Computed values

non-crystalline InGaZnO4 formed by cooling at 3 kelvin per picosecond, In atom (neighbours O at 2.02, 2.08, 2.29 and 2.53 Å; nearest metal Zn at 3.23 Å; 2.04 Å from the defect) with the most spin in its sphere at an O vacancy (charge +1; the missing O was bonded to 2 In and 1 Zn; nearest metals In at 2.0 Å, In at 2.1 Å, Zn at 2.1 Å, Ga at 2.9 Å and Zn at 3.4 Å) | HSE06 on r2SCAN geometries (remark: a learned potential made the glass; this form is never the stable one in HSE06) | spin-up minus spin-down s-electron count in the atomic PAW sphere 0.124 electrons | p-orbital spin population in the atom's PAW sphere 0.061 electrons | d-projected spin population within the atomic PAW sphere 0.003 electrons